Simulation summary

Sr-gehlenite (Sr₂Al₂SiO₇) in Cmm2 | DD-RSH-CAM with spin-orbit coupling | computed band gap: 8.05 eV [experiment: Sr2Al2SiO7 (tetragonal, P-421m): optical gap 5.72 eV (powder, host absorption edge, undoped, diffuse reflectance)]